{"formula": "C₂H₄N₄", "sg": "P2₁/c", "xc": "r2SCAN+D3(BJ)", "lowest optical phonon at the zone centre (negative if imaginary) [cm⁻¹]": 42.04}
{"formula": "CoNiCu3", "sg": "Imm2", "xc": "r²SCAN", "magnetic moment [μB/atom]": 0.44}
{"formula": "VNbO₅", "sg": "P4/nmm", "xc": "GGA-PBEsol", "remark": "doubtful", "electron effective mass [m_e]": 0.93}
{"formula": "Sc₄AsTe₄", "sg": "C2/m", "xc": "MS1", "density of states within about 0.2 eV of the Fermi level [states/eV per atom]": 0.315}
{"formula": "Al₃In₄P₄As₃", "sg": "R3m", "xc": "GGA-PBEsol", "electron effective mass [m_e]": 0.08}
{"formula": "WTa₂B₆", "sg": "R3̄m", "case": "-1% uniaxial strain along [11-20]", "xc": "r²SCAN", "volume [Å³/atom]": 9.0}
{"formula": "Ni2Al", "sg": "Pnma", "xc": "r²SCAN", "density [g/cm³]": 7.124, "mean distance to the nearest neighbour [Å]": 2.415, "lattice constant a [Å]": 4.935, "lattice constant b [Å]": 3.728, "lattice constant c [Å]": 7.317, "mean distance from the Ni site to its 13 nearest neighbours [Å]": 2.566}
{"formula": "AcKCl₄", "sg": "Fd3̄m", "xc": "HSE", "energy relative to the P4/mmm order [meV/atom]": 38.58}